First-principles data

formula  space group  theory  remark  hole effective mass (harmonic mean over directions) [mₑ]
tetragonal Rb2FBr  P4/mbm, #127  DFT (r2SCAN)  doubtful  1.087
AgPO3  R3m  DFT (LDA)  -  2.031
monoclinic Ag2PbO2  C2/c, #15  DFT (r2SCAN)  doubtful  1.030
orthorhombic Sb2PClI2  Pmc2_1, #26  DFT (LDA)  -  0.972